First-principles data

r2SCAN meta-GGA predicts that a (112̄0)-oriented surface of GaZnPtBa [R3m, no. 160] (8.8 Å film) has a surface energy of 0.76 J m-2.
DFT-LDA gives a (100)-oriented surface of ordered W₀.₅Mo₀.₅N [Imm2, no. 44] (5.7 Å film) (remark: doubtful: it includes the strain energy of another functional's geometry) a surface energy of 2.50 J m-2.
DFT-LDA predicts that the (010) surface of TaNbN2 [Imm2] (7.2 Å film) has a surface energy of 3.80 J m-2.
GGA-PBEsol predicts that the (11-20) surface of MnVC2 [P-6m2] (6.7 Å film) (remark: doubtful) has a surface energy of 3.37 J m-2.
revPBE predicts that a (010)-oriented surface of Bi₃Al₂Ga [Imm2, no. 44] (20.2 Å film) (remark: doubtful: it includes the strain energy of another functional's geometry) has a surface energy of 0.36 J m-2.
r2SCAN meta-GGA predicts that a (101̄0)-oriented surface of δ-SnAu (7.5 Å film) has a surface energy of 0.64 J m-2.
DFT-LDA gives a (010)-oriented surface of ordered Zr₁.₅Ti₀.₅N [Amm2, no. 38] (7.7 Å film) (remark: doubtful: it includes the strain energy of another functional's geometry) a surface energy of 2.50 J m-2.
GGA-PBE predicts that the (010) surface of Sb2STe2 [C2/m] (6.2 Å film) has a surface energy of 0.30 J m-2.
GGA-PBEsol predicts that a (110)-oriented surface of Sn₄Pd [Ccce, no. 68] (8.6 Å film) (remark: doubtful: it includes the strain energy of another functional's geometry) has a surface energy of 0.65 J m-2.
PET-OMat-S (machine-learned potential) gives a (100)-oriented surface of NiPtSi₂ [Pmn2₁, no. 31] (3.5 Å film) a surface energy of 1.27 J m-2.
DFT-LDA predicts that a (100)-oriented surface of In₃As₂Sb [I4̄m2, no. 119] (4.4 Å film) (remark: doubtful: it includes the strain energy of another functional's geometry) has a surface energy of 0.50 J m-2.
GGA-PBEsol gives a (110)-oriented surface of IrRu [P4/mmm, no. 123] (5.7 Å film) a surface energy of 3.55 J m-2.
GGA-PBE gives a (100)-oriented surface of In₂CuPS₂ [I4̄m2, no. 119] (6.0 Å film) (remark: doubtful: it includes the strain energy of another functional's geometry) a surface energy of 0.54 J m-2.
WC gives a (001)-oriented surface of NiPtV [C2/c, no. 15] (10.7 Å film) (remark: doubtful: it includes the strain energy of another functional's geometry) a surface energy of 2.31 J m-2.
RPBE gives a (112̄0)-oriented surface of CuPt-ordered GaP₀.₅As₀.₅ [R3m, no. 160] (8.0 Å film) (remark: doubtful: it includes the strain energy of another functional's geometry) a surface energy of 0.53 J m-2.
SevenNet-l3i5 (machine-learned potential) gives a (010)-oriented surface of ordered Hf₀.₅Zr₀.₅O₂ [P2₁/m, no. 11] (7.2 Å film) a surface energy of 0.89 J m-2.